We ran r2SCAN+rVV10 on K3NaNp3Se8 [R-3m, No. 166] and found that its opposite-spin valence band edge below the VBM is 0.17 eV and its opposite-spin conduction band edge above the CBM is 0.00 eV.